Crystal, Symmetry, System, Theory, Remark, Transition level above the valence band top at -2% biaxial strain in the (001) plane (+1/0) [eV]
monoclinic hafnium oxide, "P2₁/c, #14", "W–Si complex (W_Hf–Si_Hf), minimum-energy configuration at every charge state", HSE06, the supercell may bias an open shell's anisotropy; its two charges lie on unlike sites or axes; it may have changed its form; not checked against measurements, 3.759